According to r2SCAN meta-GGA, an O atom (bonded to 2 Ga and 2 Zn at 1.88 to 2.37 Å) in amorphous In-Ga-Zn-O (In:Ga:Zn = 3:2:1) (defect-free quenched configuration #6) (remark: such values missed their lab check; a learned potential made the glass) has a quadrupole coupling C_Q of ¹⁷O of 3.90 MHz and a field-gradient asymmetry η of 0.29.
According to r2SCAN+rVV10, initially bare Ir(100), after adsorbing 3.4 N per nm² (1.18 nm² cell) (remark: a rebuilt layer, which a real surface needn't reach) has a number of broken back bonds in the cell of 8.
At the r2SCAN+rVV10 level, the band of the O-H stretch of hydrogen-bonded OH bonded to Si (one mode per cell) at the reacting site after the step O-H* + HfCl4 → O-HfCl3* + HCl on β-Si3N4(0001) with 6.0 OH and 6.0 NH per nm² (1.5 nm² cell) (remark: such values missed their lab check in r2SCAN+rVV10; the product may have lower forms; rough for a hydrogen-bonded group) shows an anharmonic wavenumber (Morse estimate) of 3483 cm-1.
At the optB88-vdW//rev-vdW-DF2 level, SiH3F adsorbed on Si-terminated HfSi(210) (axes b < c < a) (remark: the same calculation in rev-vdW-DF2 missed its lab check) shows an adsorption energy (negative if bound) of -1.34 eV and a formation energy (against HF(g), SiH4(g) and H2(g)) of -2.50 eV.
According to DFT (PBEsol), the band of the symmetric Si-C stretch of CH3 bonded to Si (mixed with the symmetric Si-O stretch of O bonded to two Si; one mode per cell) at the reacting site before the step O-SiMe3* + ZrCp(NMe2)3 → O-Zr(C5H5)(NMe2)2* + SiMe3(NMe2) (earlier: SiMe3(NMe2) binds at O-H and loses NMe2 as HNMe2) on α-cristobalite SiO2(101) with 4.9 single silanols per nm² (1.6 nm² cell) (remark: not checked against measurements; less sure, as it couples to atoms that were held) has an infrared intensity (per cell, field normal to the surface) of 5.6 km/mol.
According to r2SCAN meta-GGA, an extra C atom in amorphous Ir45Ta55 (mean over cells) (remark: not checked against measurements; a learned potential made the glass) has a zero-point correction to the activation energy of diffusion of -0.04 eV.
According to r2SCAN meta-GGA, a defect pair of the P vacancy and a substitutional Zn impurity at the Ga site in zincblende GaP (charge +2, atom: Zn with 3 P at 2.29 Å, part of the defect) has a Bader charge of Zn (ground state) of 0.60 e.
According to ωB97X-D3(BJ), the transition state of the gas-phase silylation Rh(hfac)(CO)2 + SiH2Cl2 → Rh(SiHCl2)(CO)2 + Hhfac (singlet path, step 2 of 2; Hhfac: hexafluoroacetylacetone (enol), hfac: hexafluoroacetylacetonate) has a Rh-O distance (bond that the reaction breaks) of 2.02 Å, a Rh-O Mayer bond order (bond that the reaction breaks) of 0.43, a H-Si distance (bond that the reaction breaks) of 2.59 Å, a H-Si Mayer bond order (bond that the reaction breaks) of 0.04, a Rh-Si distance (bond that the reaction forms) of 2.31 Å and a Rh-Si Mayer bond order (bond that the reaction forms) of 0.89.